DFT results

Ba$_2$SrTi$_3$O$_9$ (space group Cmmm, no. 65), +2.4% strain applied along the [100] axis
functional: PBEsol
computed smallest valence-to-conduction band gap at the same k-point: 1.842 eV

ordered Ge$_{0.375}$Si$_{0.625}$ (space group Pmm2, no. 25), +3% (001) biaxial strain, out-of-plane dimension fixed
functional: PBE0
remark: doubtful: the step to a band edge, which was taken from another method's bands, may not hold here
computed smallest valence-to-conduction band gap at the same k-point: 1.606 eV

gamma-Ge3N4 (space group Fd-3m)
functional: LDA
computed smallest valence-to-conduction band gap at the same k-point: 1.968 eV

ordered Hf$_{0.5}$Zr$_{0.5}$O$_2$ (space group Cmmm, no. 65)
functional: r2SCAN+rVV10
computed smallest valence-to-conduction band gap at the same k-point: 4.179 eV